the aqueous oxidation of the Si-P bond of SiH2(OH)-PH2 (a cluster model of phosphorus-doped silicon) by H2O2 with HCl, 3 further explicit waters, etchant at 1 mol/L, its parts already together, multistep oxidation / LC-ωPBE-D3(BJ)/SMD//B3LYP-D4 (remark: this method missed its lab check) / Gibbs energy barrier at 25 °C (largest rise from the reactants or any minimum reached first) 113.5 kJ/mol / log10 of the Eyring rate per bond in s⁻¹ (25 °C, 1 mol/L of preassociated etchant) -7.1